First-principles data

TlH2PO4 (space group P2_1/c, #14) was studied in r²SCAN, where its mean electron mass equals 0.98 electron masses.

Within r2SCAN+rVV10, C30H10Eu4O26 (space group P-1) is found to have a mean electron mass of 28.00 electron masses.

Within r²SCAN, Pb2IF3 (space group Cmcm) is found to have a mean electron mass of 0.47 electron masses.

K4(H3AsO4)(HSO4)2(SO4) (space group P-1) was studied in r²SCAN, where its mean electron mass equals 1.10 electron masses.

RbCu2AuS2 (rubidium copper gold sulfide) (space group C2/m, #12) was studied in r2SCAN+rVV10, where its mean electron mass equals 0.46 electron masses.

Sr3Lu4O9 (strontium lutetium oxide) (space group R3, #146) was studied in r²SCAN, where its mean electron mass equals 0.44 electron masses.

TiSiTe3 (space group R-3, #148) was studied in r2SCAN+rVV10, where its mean electron mass equals 3.10 electron masses.

Within r2SCAN+U, Fe2GaO5B (space group Pbam, #55) is found to have a mean electron mass of 0.44 electron masses.

Co3Ti3Te2O16 (space group Cm) was studied in r2SCAN+U, where its mean electron mass equals 3.60 electron masses.

Within r²SCAN, Tb5Dy3N8 (terbium dysprosium nitride) (space group R-3m, #166) is found to have a mean electron mass of 0.17 electron masses.

Within r2SCAN+U, TaVO4 (tantalum vanadium oxide) (space group P2_1/c, #14) is found to have a mean electron mass of 2.50 electron masses.

Within r2SCAN+U, Ba2Mo3O10 (barium molybdenum oxide) (space group C2/m, #12) is found to have a mean electron mass of 4.90 electron masses.

Within r²SCAN, Gd3InO6 (gadolinium indium oxide) (space group R-3, #148) is found to have a mean electron mass of 0.51 electron masses.

Ag2BiScSe4 (silver bismuth scandium selenide) (space group P2/m, #10) was studied in r²SCAN, where its mean electron mass equals 0.21 electron masses.

C18H10N2SSe (space group Pmn2_1, #31) was studied in r2SCAN+rVV10, where its mean electron mass equals 4.90 electron masses.

Within r2SCAN+rVV10, K3Sm2ErTe6 (space group C2/m) is found to have a mean electron mass of 0.48 electron masses.

Within r²SCAN, MnCaOSe (space group Pnma, #62) is found to have a mean electron mass of 0.58 electron masses.

Within r²SCAN, AmGeO (space group R-3m) is found to have a mean electron mass of 1.90 electron masses.

Within r²SCAN, Li7N2H (space group R-3m) is found to have a mean electron mass of 0.46 electron masses.

Within r2SCAN+U, Na2GaCrO4 (sodium gallium chromium oxide) (space group P2/m, #10) is found to have a mean electron mass of 1.60 electron masses.

Within r²SCAN, ZnTlAsO4 (space group P2_1, #4) is found to have a mean electron mass of 0.86 electron masses.

Rb2K2RuO4 (rubidium potassium ruthenium oxide) (space group C2/m, #12) was studied in r²SCAN, where its mean electron mass equals 33.00 electron masses.

Within r2SCAN+U, CuV3(PO4)4 (space group Pm) is found to have a mean electron mass of 3.00 electron masses.

Within r2SCAN+rVV10, Tb3AcS6 (terbium actinium sulfide) (space group P2_1/m, #11) is found to have a mean electron mass of 0.64 electron masses.

CsMgScI6 (cesium magnesium scandium iodide) (space group P312, #149) was studied in r2SCAN+rVV10, where its mean electron mass equals 8.10 electron masses.

Ti2Ca3Si3O12 garnet was studied in r2SCAN+U, where its mean electron mass equals 15.00 electron masses.

Within r2SCAN+rVV10, NbAg3Te2S2 (space group Cmm2, #35) is found to have a mean electron mass of 1.20 electron masses.

Sr3B2N4 (space group P2_12_12_1, #19) was studied in r²SCAN, where its mean electron mass equals 0.47 electron masses.

Cs2CuVSe4 (space group Fddd) was studied in r2SCAN+rVV10, where its mean electron mass equals 2.90 electron masses.

K4VF6 (potassium vanadium fluoride) (space group R-3c, #167) was studied in r2SCAN+U, where its mean electron mass equals 0.60 electron masses.

Sr6As2PI3 (space group C2/m, #12) was studied in r2SCAN+rVV10, where its mean electron mass equals 0.43 electron masses.

C2H6S2 (space group P2_1/c, #14) was studied in r2SCAN+rVV10, where its mean electron mass equals 2.30 electron masses.